DFT results

Q: What does DFT (PBEsol) give for orthorhombic CoPd [Pmmn, No. 59] (+1.5% biaxial strain in (010), no Poisson relaxation) (remark: doubtful)?
A: The energy relative to the unstrained structure is 7.059 meV per atom.

Q: What does DFT (LDA) give for tetragonal AlInP₂ [P-4m2, No. 115] ([001] axis strained uniaxially by +2.4%)?
A: The energy relative to the unstrained structure is 2.828 meV per atom and the uniaxial stress σ (positive in tension) is 1.754 GPa.

Task: estimate the PET-MAD-S 1.6 (machine-learned potential) result for YScV2Si4S4 [I4mm] (+0.8% biaxial strain in the (001) plane).
Answer: energy relative to the unstrained structure 1.606 meV per atom and mean in-plane stress (negative in compression) 1.988 GPa

Q: What does SevenNet-0 (machine-learned potential) give for CsCl-type AgMg (ε_biax = +0.75% in the (111) plane)?
A: The energy relative to the unstrained structure is 0.653 meV per atom and the mean in-plane stress (negative in compression) is 0.741 GPa.

Task: estimate the GFN1-xTB (tight binding) result for triclinic Ge₃N₁₆Si₉ [P1, No. 1] (ε_biax = -1.5% in the (100) plane).
Answer: energy relative to the unstrained structure 5.168 meV per atom and mean in-plane stress (negative in compression) -4.728 GPa

Q: What does PET-OMat-S (machine-learned potential) give for Ni3Fe [R-3m] (+0.5% biaxial strain in the (11-20) plane)?
A: The energy relative to the unstrained structure is 0.614 meV per atom and the mean in-plane stress (negative in compression) is 1.758 GPa.

Q: What does PET-OMat-S (machine-learned potential) give for full-Heusler Co₂FeIn ([111] axis strained uniaxially by -2%)?
A: The energy relative to the unstrained structure is 4.119 meV per atom and the uniaxial stress σ (positive in tension) is -5.143 GPa.

Task: estimate the DFT (PBE) result for tetragonal tungsten trioxide [P4/nmm, No. 129] (+3% strain along the [110] axis, no transverse cell relaxation).
Answer: energy relative to the unstrained structure 19.74 meV per atom and uniaxial stress σ (positive in tension) 14.41 GPa